## stack of HfO₂ (monoclinic, (010) orientation) between TiN(001) electrodes with its oxygen content raised by 7.5 atoms/nm², Hf atom (bonded to 7 O at 2.01 to 2.23 Å; 3.4 Å from the defect's centre; 3.7 Å into the monoclinic HfO2(010) from the electrode's outer plane) at La on Hf's site (3.0 Å into the monoclinic HfO2(010) from the electrode's outer plane) in a stack
LAK ΔSCF on r²SCAN geometries results
remark: atoms' shifts narrowly missed their lab check; one small model of the interface; includes a wider rearrangement of the stack; the oxide's binding energies are probably too high
difference of the Hf 4f binding energy from that of gaseous HfF4 (the solid's counted from the Fermi level, and the gas's from the vacuum level): -9.38 eV

## monoclinic HfO2(010) between Pt(111) electrodes, Hf atom (bonded to 4 O at 1.97 to 2.12 Å and 2 Pt at 2.67 to 3.29 Å; 2.7 Å into the monoclinic HfO2(010) from the electrode's outer plane) in a stack
PBEsol ΔSCF on r²SCAN geometries results
remark: atoms' shifts narrowly missed their lab check; one small model of the interface; the oxide's binding energies are probably too high
difference of the Hf 4f binding energy from that of gaseous HfF4 (the solid's counted from the Fermi level, and the gas's from the vacuum level): -9.08 eV